{"compound": "TaCoNaO4", "space_group": "#95", "method": "r2SCAN meta-GGA", "net magnetization [μ_B/atom]": 0.00}
{"compound": "Au2Pd2Pt3Ni", "space_group": "#42", "system": "biaxial ε∥ = +1.5%, (010) plane", "method": "DFT (PBE)", "net magnetization [μ_B/atom]": 0.22}
{"compound": "Mo2Ti2CN3", "space_group": "#156", "system": "-1.5% uniaxial deformation along [0001]", "method": "optB88-vdW", "remark": "doubtful", "net magnetization [μ_B/atom]": 0.13}
{"compound": "barium nickel fluoride", "space_group": "#36", "system": "+0.75% uniaxial deformation along [100]", "method": "vdW-DF", "net magnetization [μ_B/atom]": 0.33}
{"compound": "Ni9PtFe2", "space_group": "#123", "method": "RPBE", "net magnetization [μ_B/atom]": 0.95}
{"compound": "spinel cobalt(II,III) oxide", "system": "biaxial ε∥ = -2.25%, (111) plane", "method": "DFT (PBEsol)", "remark": "not the ground state", "net magnetization [μ_B/atom]": 0.43}
{"compound": "VTaSe5", "space_group": "#6", "system": "in the TaNbSe5 lattice", "method": "DFT (PBE)", "net magnetization [μ_B/atom]": 0.27}
{"compound": "RuPt2CoSi4", "space_group": "#6", "method": "r2SCAN meta-GGA", "net magnetization [μ_B/atom]": 0.03}
{"compound": "double perovskite FeCrLa2O6", "space_group": "#148", "system": "+1.5% uniaxial deformation along [1-100]", "method": "DFT (PBEsol)", "net magnetization [μ_B/atom]": 0.20}
{"compound": "TiVO3", "space_group": "R3c", "method": "DFT (PBE)", "remark": "not the ground state", "net magnetization [μ_B/atom]": 0.33}
{"compound": "Ru2Co", "space_group": "#225", "method": "optB86b-vdW", "net magnetization [μ_B/atom]": 0.50}
{"compound": "Cr8TlO13", "space_group": "R-3", "method": "PBE+U", "net magnetization [μ_B/atom]": 1.04}